Crystal, Symmetry, Method, Result
AgZr2, I4/mmm, r²SCAN, Bader partial charge averaged over Ag sites -1.20 e
Fe9Zr2Y, R-3m, r²SCAN, Bader partial charge averaged over Y sites 1.63 e; Bader partial charge averaged over Zr sites 1.35 e; Bader partial charge averaged over Fe sites -0.48 e
Sc3As2P, P-3m1, r²SCAN, Bader partial charge averaged over Sc sites 1.69 e; Bader partial charge averaged over As sites -1.66 e; Bader partial charge averaged over P sites -1.75 e
Fr3Cu2Br7, I4/mmm, r²SCAN+rVV10, Bader partial charge averaged over Fr sites 0.84 e; Bader partial charge averaged over Cu sites 0.79 e; Bader partial charge averaged over Br sites -0.59 e
La2MgSn9, P4/mmm, r²SCAN, Bader partial charge averaged over La sites 1.34 e; Bader partial charge averaged over Mg sites 1.53 e; Bader partial charge averaged over Sn sites -0.47 e
Sc2V3Si4, P41212, r²SCAN, Bader partial charge averaged over Sc sites 1.48 e; Bader partial charge averaged over V sites 0.80 e; Bader partial charge averaged over Si sites -1.34 e
AuCs3Cl, P21/m, r²SCAN+rVV10, Bader partial charge averaged over Cs sites 0.65 e; Bader partial charge averaged over Au sites -0.95 e; Bader partial charge averaged over Cl sites -0.87 e
Sr6CdSnB6O18, R-3, r²SCAN, Bader partial charge averaged over Sr sites 1.66 e; Bader partial charge averaged over Cd sites 1.37 e; Bader partial charge averaged over Sn sites 2.61 e; Bader partial charge averaged over B sites 2.40 e; Bader partial charge averaged over O sites -1.57 e
AgLaSr2Te4, P2/m, r²SCAN+rVV10, Bader partial charge averaged over Ag sites 0.33 e; Bader partial charge averaged over Sr sites 1.47 e; Bader partial charge averaged over La sites 1.76 e; Bader partial charge averaged over Te sites -1.25 e
Nb2Ni3Ga, P63/mmc, r²SCAN, Bader partial charge averaged over Nb sites 0.93 e; Bader partial charge averaged over Ni sites -0.57 e; Bader partial charge averaged over Ga sites -0.16 e
anti-Th3P4-type Bi3La4, -, r²SCAN+rVV10, Bader partial charge averaged over La sites 1.27 e; Bader partial charge averaged over Bi sites -1.70 e
WHfMgO6, P42nm, r²SCAN, Bader partial charge averaged over Mg sites 1.77 e; Bader partial charge averaged over Hf sites 2.75 e; Bader partial charge averaged over W sites 3.21 e; Bader partial charge averaged over O sites -1.29 e
RhInTeO6, P-31c, r²SCAN, Bader partial charge averaged over In sites 2.07 e; Bader partial charge averaged over Rh sites 1.43 e; Bader partial charge averaged over Te sites 3.37 e; Bader partial charge averaged over O sites -1.15 e
CaScO4B, Pnma, r²SCAN, Bader partial charge averaged over Ca sites 1.62 e; Bader partial charge averaged over Sc sites 2.11 e; Bader partial charge averaged over B sites 2.41 e; Bader partial charge averaged over O sites -1.54 e
Ti4CrTe8, C2/m, r²SCAN+rVV10, Bader partial charge averaged over Cr sites 0.94 e; Bader partial charge averaged over Ti sites 1.45 e; Bader partial charge averaged over Te sites -0.84 e
AuSc3N, C2/c, r²SCAN, Bader partial charge averaged over Sc sites 1.61 e; Bader partial charge averaged over Au sites -2.81 e; Bader partial charge averaged over N sites -2.01 e
Bi2PdCa2, C2/m, r²SCAN+rVV10, Bader partial charge averaged over Ca sites 1.38 e; Bader partial charge averaged over Pd sites -0.88 e; Bader partial charge averaged over Bi sites -0.94 e
PrMg, Pm-3m, r²SCAN, Bader partial charge averaged over Pr sites 0.60 e; Bader partial charge averaged over Mg sites -0.60 e
LaEu3V4O16, C222, r²SCAN, Bader partial charge averaged over La sites 2.25 e; Bader partial charge averaged over Eu sites 2.21 e; Bader partial charge averaged over V sites 2.26 e; Bader partial charge averaged over O sites -1.12 e
Ga3PtCa2, P63/mmc, r²SCAN, Bader partial charge averaged over Ca sites 1.33 e; Bader partial charge averaged over Pt sites -1.61 e; Bader partial charge averaged over Ga sites -0.35 e
GaPd2Y2, Immm, r²SCAN, Bader partial charge averaged over Y sites 1.65 e; Bader partial charge averaged over Pd sites -1.36 e; Bader partial charge averaged over Ga sites -0.56 e
Zr4MgO9, C2/m, r²SCAN, Bader partial charge averaged over Mg sites 1.75 e; Bader partial charge averaged over Zr sites 2.67 e; Bader partial charge averaged over O sites -1.38 e
VHf2S4, C2/m, r²SCAN, Bader partial charge averaged over Hf sites 1.94 e; Bader partial charge averaged over V sites 1.31 e; Bader partial charge averaged over S sites -1.30 e
GaRu4V3, Pmmm, r²SCAN, Bader partial charge averaged over V sites 1.15 e; Bader partial charge averaged over Ru sites -0.96 e; Bader partial charge averaged over Ga sites 0.41 e